pristine (111) facet of Al, ordered monolayer of the phosphonic acid C11H25O3P (R-PO(OH)2 → RPO3H* + ½ H2, R = undecyl), 3.63 molecules per nm², 1 per cell
functional: rev-vdW-DF2
remark: this kind of calculation missed its lab check
d_SAM (top uncoated-surface atom to top adsorbate atom, excl. H): 12.7 Å

pristine m-ZrO₂(-111), ordered monolayer of the thiol C6H5F9S (R-SH → RS* + H*, R = 1H,1H,2H,2H-perfluorohexyl, H* on a surface anion), 3.38 molecules per nm², 3 per cell
functional: rev-vdW-DF2
remark: this kind of calculation missed its lab check; protons moved, so the layer isn't quite the equation's product
d_SAM (top uncoated-surface atom to top adsorbate atom, excl. H): 8.1 Å

pristine (110) facet of Ta, ordered monolayer of the amine C18H39N (R-NH2 → RNH2*, R = octadecyl), 5.21 molecules per nm², 2 per cell
functional: rev-vdW-DF2
remark: this kind of calculation missed its lab check
d_SAM (top uncoated-surface atom to top adsorbate atom, excl. H): 23.6 Å

pristine (110) facet of Nb, ordered monolayer of the thiol C6H6S (R-SH → RS* + ½ H2, R = phenyl), 5.21 molecules per nm², 2 per cell
functional: rev-vdW-DF2
remark: this kind of calculation missed its lab check
d_SAM (top uncoated-surface atom to top adsorbate atom, excl. H): 6.2 Å

bare TiN(100), ordered monolayer of the alcohol C8H18O (R-OH → RO* + ½ H2, R = octyl), 3.2 molecules per nm², 2 per cell
functional: rev-vdW-DF2
remark: this kind of calculation missed its lab check
d_SAM (top uncoated-surface atom to top adsorbate atom, excl. H): 7.9 Å

bare wurtzite ZnO(10-10), ordered monolayer of the amine C4H11N (R-NH2 → RNH2*, R = butyl), 2.98 molecules per nm², 1 per cell
functional: rev-vdW-DF2
remark: this kind of calculation missed its lab check
d_SAM (top uncoated-surface atom to top adsorbate atom, excl. H): 3.3 Å

bare NiAl(110), ordered monolayer of the carboxylic acid C12H22O2 (R-COOH → RCOO* + ½ H2, R = undec-10-enyl), 4.33 molecules per nm², 1 per cell
functional: rev-vdW-DF2
remark: this kind of calculation missed its lab check
d_SAM (top uncoated-surface atom to top adsorbate atom, excl. H): 13.6 Å

pristine MgO(100), ordered monolayer of the sulfonic acid C4H10O3S (R-SO3H → RSO3* + H*, R = butyl, H* on a surface anion), 4.55 molecules per nm², 2 per cell
functional: rev-vdW-DF2
remark: this kind of calculation missed its lab check
d_SAM (top uncoated-surface atom to top adsorbate atom, excl. H): 7.2 Å